cubic dicalcium stannide
functional: r2SCAN+SOC
remark: doubtful: it includes the strain energy of another functional's geometry
formation energy from the elements: -0.8 eV atom⁻¹

InMo$_3$S$_3$ [P6$_3$/m]
functional: r2SCAN+SOC
remark: doubtful: it includes the strain energy of another functional's geometry
formation energy from the elements: -0.6 eV atom⁻¹

Hf$_3$PdRu$_2$ [P4/mmm]
functional: PET-OMAD-S (machine-learned potential)
formation energy from the elements: -0.7 eV atom⁻¹

CuRhSe$_4$ [P2/m]
functional: TM
remark: doubtful: it includes the strain energy of another functional's geometry
formation energy from the elements: -0.3 eV atom⁻¹

CMoN2Nb3 [Immm]
functional: vdW-DF3-opt2
remark: doubtful: it includes the strain energy of another functional's geometry
formation energy from the elements: -0.9 eV atom⁻¹

Sn3S4Se2 [P3m1]
functional: vdW-DF2
formation energy from the elements: -0.3 eV atom⁻¹

GeTaV [P4/nmm]
functional: PBEsol
formation energy from the elements: -0.4 eV atom⁻¹

HfSe$_3$Te$_3$TiZr [Cm]
functional: LDA
remark: doubtful: it includes the strain energy of another functional's geometry
formation energy from the elements: -1.0 eV atom⁻¹

BaZrO$_3$ (barium zirconium oxide) [Imma]
functional: WC
remark: doubtful: it includes the strain energy of another functional's geometry
formation energy from the elements: -3.4 eV atom⁻¹
expt.: BaZrO3 (Pm-3m): formation enthalpy = -1779.5 kJ/mol (298 K)

IrCo2 [C2/m]
functional: LDA
remark: doubtful: it includes the strain energy of another functional's geometry
formation energy from the elements: 0.1 eV atom⁻¹

SrCaGe [F-43m]
functional: r2SCAN
formation energy from the elements: -0.7 eV atom⁻¹

Ag$_2$AlY$_3$ [P$\bar{3}$m1]
functional: r2SCAN+SOC
formation energy from the elements: -0.4 eV atom⁻¹

CrMoN$_4$V$_2$ [P3m1]
functional: HSE06
remark: doubtful: it includes the strain energy of another functional's geometry
formation energy from the elements: -0.7 eV atom⁻¹

O$_4$PbZr [I4$_1$md]
functional: HSE06
formation energy from the elements: -2.2 eV atom⁻¹

AgBaCuO$_2$ [C2/c]
functional: PBEsol+D3(BJ)
formation energy from the elements: -1.3 eV atom⁻¹

I$_4$In$_2$Sr [C2/m]
functional: PBEsol+D3(BJ)
remark: doubtful: it includes the strain energy of another functional's geometry
formation energy from the elements: -1.2 eV atom⁻¹

PtS$_3$SeSn [Cm], 2D sheet, 1 layer
functional: SevenNet-0+D3(BJ) (machine-learned potential)
formation energy from the elements: -0.3 eV atom⁻¹

AgCa$_6$Pt$_5$ [Cmmm]
functional: HSE06
remark: doubtful: it includes the strain energy of another functional's geometry
formation energy from the elements: -0.8 eV atom⁻¹

CaCu$_4$Mg$_2$ [I4/mcm]
functional: LDA
remark: doubtful: it includes the strain energy of another functional's geometry
formation energy from the elements: 0.0 eV atom⁻¹

CoGaSc$_2$ [Fm$\bar{3}$m]
functional: SOGGA
remark: not the ground state; doubtful: it includes the strain energy of another functional's geometry
formation energy from the elements: -0.5 eV atom⁻¹

ScRu2CP [Cmcm]
functional: PET-OMat-S (machine-learned potential)
formation energy from the elements: -0.6 eV atom⁻¹

Zr3PdNiCuAl3 [P-6]
functional: PET-OMat-S (machine-learned potential)
formation energy from the elements: -0.6 eV atom⁻¹

MoCuAl4 [P4/mmm]
functional: PET-OMAD-S (machine-learned potential)
formation energy from the elements: 0.1 eV atom⁻¹

InSe$_3$Y [R3m]
functional: r2SCAN+D3(BJ)
formation energy from the elements: -1.4 eV atom⁻¹

Pt$_2$ScSi [Cmcm]
functional: PET-OMAD-S (machine-learned potential)
formation energy from the elements: -1.2 eV atom⁻¹

CTiV [I$\bar{4}$m2]
functional: HSE06
remark: doubtful: it includes the strain energy of another functional's geometry
formation energy from the elements: -0.6 eV atom⁻¹

GaGe$_2$MgSr [I$\bar{4}$m2]
functional: PBEsol
formation energy from the elements: -0.4 eV atom⁻¹

Bi$_2$S$_3$ (bismuth sulphide) [R$\bar{3}$c]
functional: PBEsol+D3(BJ)
remark: doubtful: it includes the strain energy of another functional's geometry
formation energy from the elements: -0.4 eV atom⁻¹
expt.: Bi2S3 (Pnma): formation enthalpy = -34.2 kcal/mol, or -0.297 eV/atom (298 K)

Ru$_7$Ta$_2$Ti$_3$ [P3m1]
functional: PET-OMat-S (machine-learned potential)
formation energy from the elements: -0.2 eV atom⁻¹

Au$_2$GaZr [Fm$\bar{3}$m]
functional: r2SCAN
formation energy from the elements: -0.5 eV atom⁻¹

Cd$_{12}$GdLa$_3$ [P$\bar{6}$m2]
functional: PBEsol
formation energy from the elements: -0.3 eV atom⁻¹

Al$_8$CoNi$_3$Ru$_4$ [I4/mmm]
functional: PBEsol
formation energy from the elements: -0.7 eV atom⁻¹